- Ba2AlGeP (P21/m): r2SCAN+rVV10 band gap pressure coefficient 7.4 meV/GPa, calculated band gap volume deformation potential -0.24 eV, calculated logarithmic volume derivative of the minimum direct bandgap 1.63 eV, hydrostatic bulk modulus 31.7 GPa
- orthorhombic NbTa2Ge (Cmcm): r²SCAN mean atoms-in-molecules (AIM) basin volume for Ta 17.6 Å3, mean atoms-in-molecules (AIM) basin volume for Nb 16.6 Å3, mean atoms-in-molecules (AIM) basin volume for Ge 18.1 Å3
- CeCdSn2 (P4/mmm), 119Sn Mössbauer spectrum: r²SCAN quadrupole splitting (QS) at the Sn site -1.82 mm/s, electric field gradient V_zz at Sn 21.5 ×10²¹ V/m²
- monoclinic Ti3Y2Si4 (P21/c): r²SCAN d ln M/d ln V 6.40, hydrostatic bulk modulus 116 GPa